First-principles data

## ordered Ge0.5Si0.5AsSe (space group Pnna)
hybrid DFT (HSE06) results
computed electronic band gap: 2.3 eV

## Zr2HS3Cl3 (space group Cm)
hybrid DFT (HSE06) results
computed electronic band gap: 3.2 eV

## Sr2UN3Cl (space group P-6m2)
hybrid DFT (HSE06) results
computed electronic band gap: 2.1 eV

## SrAlHO2 (space group Ima2)
r2SCANh results
computed electronic band gap: 4.1 eV

## Tl3TaSe4 (space group I-43m)
an optimally tuned hybrid with spin-orbit coupling results
computed electronic band gap: 2.6 eV

## Pb4OSe3 (space group P2_1/m)
hybrid DFT (HSE06) results
computed electronic band gap: 1.0 eV

## Sn(NH3)Br2 (space group Cm)
hybrid DFT (HSE06) results
computed electronic band gap: 3.4 eV

## ordered In1.5Al0.5Se3 (space group Pm)
GW (G0W0 from r2SCAN) results
computed electronic band gap: 1.7 eV